We ran r2SCAN ΔSCF on r2SCAN+rVV10 geometries on a surface Cu atom (bonded to 9 Cu, and to 3 O and Ru of the adsorbate; 0.2 Å below the adsorbate-free surface's top heavy atom) beside intact adsorbed RuO4 on clean Cu(111) (adsorbate coverage of 1.14 per nm²) (remark: its lab check passed, but had no case like this) and found that its Cu 2p3/2 XPS peak position on a Fermi-referenced binding-energy scale calibrated with one measured line is 932.43 eV, its copper 2p3/2 core-electron binding energy shift (ΔCEBE) from the same level in the substrate is -0.37 eV, its initial-state contribution to the substrate-referenced copper 2p3/2 binding-energy shift is -0.44 eV and its Cu 2p3/2 core-level shift from the substrate line (final-state part only) is 0.07 eV.